{"compound": "wurtzite aluminium nitride", "space_group": "P6₃mc", "system": "zinc–germanium complex (ZnAl–GeAl), charge -1, spin 1/2, about C1 symmetry, nucleus: N with 3 Al at 1.87 to 1.89 Å and 1 Ge at 1.99 Å, 1.99 Å from the atom with the most spin", "method": "HSE06", "remark": "this charge is never the stable one", "¹⁴N HFC principal value Aii (lowest in magnitude) [MHz]": 70.1, "intermediate-magnitude principal value of the ¹⁴N hyperfine tensor [MHz]": 70.3, "largest-magnitude principal value of the ¹⁴N hyperfine tensor [MHz]": 89.7, "core contribution to A_iso(¹⁴N) [MHz]": -5.32}